First-principles data

[PET-MAD-S 1.6 (machine-learned potential)] LiRh3 [Imm2, No. 44], +0.8% biaxial strain parallel to (100): strain energy per atom = 1.758 meV/atom, avg. in-plane stress (+ = tension) = 2.609 GPa
[rigid-ion Morse (force field)] m-ZrO2, +0.75% biaxial strain parallel to (001): strain energy per atom = 2.198 meV/atom, avg. in-plane stress (+ = tension) = 3.973 GPa
[PET-OMat-S (machine-learned potential)] alpha-Si3N4, -0.5% biaxial strain parallel to (0001): strain energy per atom = 0.820 meV/atom, avg. in-plane stress (+ = tension) = -2.403 GPa
[PBE+D3(BJ)] BiSbSe2I2 [Pmn2_1, No. 31], -1.5% biaxial strain parallel to (010): strain energy per atom = 2.372 meV/atom, avg. in-plane stress (+ = tension) = -0.831 GPa